Simulation summary

compound; symmetry; case; functional; remark; result
the reaction Cu(cyclo[CH2CH2CHCHCH2CHCHCH])* → Cu* + cyclo[CH2CH2CHCHCH2CHCHCH]* on Al/Cu-terminated θ-CuAl2(101); -; -; RPBE//rev-vdW-DF2; "the saddle has no imaginary mode on a rigid slab; the surface itself rearranges"; activation barrier from the adsorbed reactant 0.77 eV
Pd substituting for one Mo atom 0.7 Å beneath the stepped Mo(321) surface; -; -; BEEF-vdW on rescaled rev-vdW-DF2 geometries; the same calculation in rev-vdW-DF2 missed its lab check on pure metals; "substitution energy (Pd taken from solid Pd, Mo returned to solid Mo) -0.21 eV; segregation energy (from the like site 4.0 Å deep, negative if this site is favored) -1.09 eV"
HfO₂ (hafnium oxide); Pca2₁, no. 29; Hf monovacancy neighboring a H interstitial defect (V_Hf–Hᵢ), charge -1, C1 symmetry, local vibrational mode: the 3rd highest of 3, mainly a stretch of O-O; RPBE at r²SCAN's lattice; its lab check passed, but had no case like this; harmonic wavenumber 818 cm-1
GaN(0001), with three F for every four top Ga atoms, after replacing 5.7 N per nm² by 3 F each; -; reaction N(surface) + 3/2 F2(g) → 3 F(surface) + 1/2 N2(g), surface unit cell of 1.05 nm²; rev-vdW-DF2//r²SCAN+rVV10; "not checked against measurements; a rebuilt layer, which a real surface needn't reach; the polar slab has an unscreened field"; mean reaction energy (from zero up to this coverage) -9.29 eV
beta-silicon nitride; P6₃/m, no. 176; B substitutional on Si neighboring a Si antisite on the N site (B_Si–Si_N), N site with 3 Si ligands, mean bond length 1.73 Å, net spin moment 1 μB when the charge is +1 and 0 μB when it is 0; HSE06; "the same atoms are lower as another defect; such energies were too low in their lab check"; "vertical emission energy if radiative (electron capture at charge +1) 3.03 eV; vertical photoionization energy (electron release from charge 0) 5.02 eV; vertical emission energy if radiative (hole capture at charge 0) 0.75 eV; vertical photoionization energy (hole release from charge +1) 2.74 eV"
clean α-Al₂O₃(0001) surface; -; Si atom (bonded to 2 H and 2 N, and to O of the surface) of intact adsorbed SiH2(NMe2)2, surface coverage 0.73 nm⁻²; HSE06 ΔSCF on r²SCAN+rVV10 geometries; "its lab check passed, but had no case like this; partly dissociated, with a bond stretched by over 18%; a bond of the surface opens"; core-level Si 2p3/2 binding energy (from the vacuum level of the adsorbate-free surface, calibrated to one measured line) 106.65 eV
reaction Ni(Me-amd)* + H* → Ni* + HMe-amd* on Ni/Si-terminated NiSi(010) (axes b < a < c); -; HMe-amd: N,N'-dimethylacetamidine, Me-amd: N,N'-dimethylacetamidinate; rev-vdW-DF2; "the saddle is only one stage's, and another may be higher; DFT didn't follow the whole path"; "Ni-N distance in the transition state (breaking bond) 2.03 Å; N-H distance in the transition state (forming bond) 1.39 Å; magnitude of the transition state's imaginary frequency (rigid slab) 960 cm-1; net Bader charge on the adsorbate in the transition state -0.55 e; zero-point correction to the forward barrier -0.07 eV"
wurtzite Ga₀.₆₇Sc₀.₃₃N(0001) film sandwiched between two Pd(111) electrodes under short-circuit boundary conditions; -; 8 cation layers thick, ordered alloy with minority cations in zigzag chains, fcc Pd strained to match the film, abrupt interfaces, single domain; spin-polarized r²SCAN+rVV10 on geometries relaxed without spin; "the same calculation in r2SCAN+rVV10 missed its lab check; includes any change in the interface's bonding"; change in the electron barrier on polarization switching (pointing away from the electrode minus toward it) 0.16 eV
a-In–Ga–Zn–O with cation ratio In:Ga:Zn = 1:1:2; -; "Zn atom (bonded to 4 O; 2.85 Å from the defect) at an O vacancy holding two H (charge +2; as one H on metal and a hydroxyl; the missing O was bonded to 1 In, 1 Ga and 2 Zn; nearest metals Zn at 2.0 Å, Zn at 2.0 Å, In at 2.2 Å, Ga at 2.4 Å and Zn at 3.4 Å)"; HSE06 on r²SCAN geometries; "such values missed their lab check; a learned potential made the glass"; quadrupole coupling C_Q of ⁶⁷Zn 31.6 MHz
single Sn atom on free-standing monolayer 1H-WSe₂ with a V_WSe3 vacancy complex (one W and three neighbouring Se, cut from the upper face); -; at the lowest-energy site; r²SCAN+rVV10; -; "height above the sheet's mid-plane 0.16 Å; Bader charge of Sn 0.51 e; Hirshfeld moment of Sn 0.00 μB; net spin moment 0.0 μB; shortest Sn-Se distance 2.65 Å; shortest Sn-W distance 2.81 Å"
Os (osmium); P6₃/mmc, no. 194; freestanding 0.65 nm (0001) film, 3-atomic-layer slab, ordered O adsorption on the top side at a coverage of 7.7 × 10¹⁴ atoms/cm²; PBEsol on rescaled r²SCAN geometries; this method missed its lab check on elements' work functions; work function (mean of the top and bottom faces) 5.44 eV
CdTe (F-43m) with I replacing 6.25% of the Te atoms (9.0×10²⁰ cm⁻³); -; periodic doping, neutral charge state, lattice vectors held at pristine r2SCAN+rVV10 values, SOC off; r²SCAN; the same calculation in HSE06 missed its lab check; theoretical change in the band gap (undoped host with as many electrons in jellium) -0.020 eV
polar o-HfO₂ with 6.25% of the cations replaced by Y and 1.56% of the O sites left vacant as compensation; -; (001)-oriented film at +3% epitaxial strain, biaxial, one Hf₃₀Y₂O₆₃ special quasirandom structure, uniform switching through the Pbcm phase, oxygen ions passing through the cation planes; r²SCAN+rVV10; -; "volume per cation site (at the transition state) 33.67 Å³; theoretical band gap (at the transition state) 3.39 eV"
ZnTe (zinc telluride); -; O substitutional on Te (O_Te), charge state 0, optimized geometry with off-center O; PBEsol (partly with r²SCAN force constants) + T-matrix; not checked against measurements; lowest resonant phonon-scattering frequency (sharp or broad, from the scattering phase shifts) 2.4 THz
wet-etch step in which aqueous H₂O₂ breaks the Ge-O bond of the GeO₂ cluster model Ge(OGeH₃)₂(OH)-OGeH₃ while keeping its own O-O bond; -; associative pathway, 3 additional explicit waters, etchant concentration 1 mol/L; LC-ωPBE-D3(BJ)/SMD//B3LYP-D4; "this method missed its lab check; in ωB97M-V/SMD it lies below a neighboring minimum, so is no barrier from that side"; "Gibbs energy of the first transition state relative to the separated reactants (Ge-O forms and 2 H transfers, 25 °C) 68.7 kJ/mol; Gibbs energy of the second transition state relative to the separated reactants (H transfer, 25 °C) 67.2 kJ/mol"
single extra Mo atom in B- and P-containing silicate glass (BPSG) with 3 B and 2 P per 14 Si; -; q = +2, average of the lowest-energy sites of the cells; r²SCAN; "this method missed its lab check; the glass is a bond-switching model"; distance from Mo to its nearest atom 2.09 Å